Calculated properties

Compound	Symmetry	System	Theory	Result	experiment
TaWAl6	P4/mmm	-	EAM (force field)	modulus of rigidity (Hill average) 19.85 GPa; polycrystalline Young's modulus (Hill) 56.28 GPa; single-crystal elastic constant C11 121.6 GPa; single-crystal elastic constant C12 104.6 GPa; single-crystal elastic constant C13 114.0 GPa; single-crystal elastic constant C33 124.7 GPa	-
Ba2PbSn3O9	P4/mmm	-	MACE-MPA-0 (machine-learned potential)	modulus of rigidity (Hill average) 80.72 GPa; polycrystalline Young's modulus (Hill) 202.1 GPa; single-crystal elastic constant C11 243.6 GPa; single-crystal elastic constant C12 82.24 GPa; single-crystal elastic constant C13 80.45 GPa; single-crystal elastic constant C33 249.1 GPa	-
AgAuPb<sub>4</sub>	I422, #97	-	MACE-MPA-0 (machine-learned potential)	modulus of rigidity (Hill average) 10.16 GPa; polycrystalline Young's modulus (Hill) 28.39 GPa; single-crystal elastic constant C11 56.69 GPa; single-crystal elastic constant C12 42.25 GPa; single-crystal elastic constant C13 37.66 GPa; single-crystal elastic constant C33 62.63 GPa	-
AuCl	P4<sub>2</sub>/ncm, #138	-	rev-vdW-DF2	modulus of rigidity (Hill average) 6.49 GPa; polycrystalline Young's modulus (Hill) 17.36 GPa; single-crystal elastic constant C11 25.57 GPa; single-crystal elastic constant C12 19.63 GPa; single-crystal elastic constant C13 13.77 GPa	-
Co<sub>2</sub>PtNi	Cmmm, #65	-	EAM (force field)	modulus of rigidity (Hill average) 60.54 GPa; polycrystalline Young's modulus (Hill) 164.6 GPa; Poisson's ratio (Voigt–Reuss–Hill average) 0.360; longitudinal acoustic velocity (polycrystalline average) 4.587 km s⁻¹; aggregate shear-wave velocity V<sub>S</sub> 2.148 km s⁻¹; Debye temperature Θ<sub>D</sub> from the average sound velocity 316.6 K	-
VTaO4	Cmmm	on the lattice of CrTaO4	MACE-MPA-0 (machine-learned potential)	modulus of rigidity (Hill average) 73.21 GPa; polycrystalline Young's modulus (Hill) 196.7 GPa; Poisson's ratio (Voigt–Reuss–Hill average) 0.343; longitudinal acoustic velocity (polycrystalline average) 6.499 km s⁻¹; aggregate shear-wave velocity V<sub>S</sub> 3.174 km s⁻¹; Debye temperature Θ<sub>D</sub> from the average sound velocity 473.5 K	-
Ga<sub>7</sub>AlN<sub>2</sub>P<sub>6</sub>	R3m, #160	-	MACE-MPA-0 (machine-learned potential)	modulus of rigidity (Hill average) 43.40 GPa; polycrystalline Young's modulus (Hill) 111.9 GPa; single-crystal elastic constant C11 149.3 GPa; single-crystal elastic constant C12 58.96 GPa; single-crystal elastic constant C13 51.96 GPa; single-crystal elastic constant C33 173.8 GPa	-
Ti	Fm-3m, #225	-	SevenNet-l3i5 (machine-learned potential)	modulus of rigidity (Hill average) 8.15 GPa; polycrystalline Young's modulus (Hill) 23.85 GPa; single-crystal elastic constant C11 114.4 GPa; single-crystal elastic constant C12 108.9 GPa; single-crystal elastic constant C44 16.14 GPa	Ti (P63/mmc): Young's modulus = 106 GPa (99.8-99.9% pure); Ti (alpha, hcp, P63/mmc): shear modulus = 44 GPa (commercially pure)
NaGaSe<sub>2</sub>	I4/mcm, #140	-	PET-OMat-S (machine-learned potential)	modulus of rigidity (Hill average) 9.44 GPa; polycrystalline Young's modulus (Hill) 25.22 GPa; Poisson's ratio (Voigt–Reuss–Hill average) 0.336; longitudinal acoustic velocity (polycrystalline average) 2.964 km s⁻¹; aggregate shear-wave velocity V<sub>S</sub> 1.474 km s⁻¹; Debye temperature Θ<sub>D</sub> from the average sound velocity 170.9 K	-
ZnTe	F-43m, #216	-	PBEsol	modulus of rigidity (Hill average) 24.20 GPa; polycrystalline Young's modulus (Hill) 62.57 GPa; single-crystal elastic constant C11 71.20 GPa; single-crystal elastic constant C12 39.91 GPa; single-crystal elastic constant C44 32.42 GPa	shear modulus = 23 GPa (polycrystal, 298 K), Young's modulus = 60 GPa (polycrystal, 298 K), C11 = 71.3 GPa (300 K), C12 = 40.78 GPa (cubic, single crystal, 298 K), C44 = 31.2 GPa (cubic)
Ga<sub>3</sub>AlS<sub>6</sub>	Cm, #8	-	SevenNet-0 (machine-learned potential)	modulus of rigidity (Hill average) 25.43 GPa; polycrystalline Young's modulus (Hill) 67.54 GPa; Poisson's ratio (Voigt–Reuss–Hill average) 0.328; longitudinal acoustic velocity (polycrystalline average) 5.228 km s⁻¹; aggregate shear-wave velocity V<sub>S</sub> 2.647 km s⁻¹; Debye temperature Θ<sub>D</sub> from the average sound velocity 327.6 K	-
Zr<sub>5</sub>Bi<sub>3</sub>P	P6<sub>3</sub>/mcm, #193	-	MACE-MPA-0 (machine-learned potential)	modulus of rigidity (Hill average) 65.35 GPa; polycrystalline Young's modulus (Hill) 162.2 GPa; single-crystal elastic constant C11 207.3 GPa; single-crystal elastic constant C12 72.61 GPa; single-crystal elastic constant C13 61.78 GPa; single-crystal elastic constant C33 148.8 GPa	-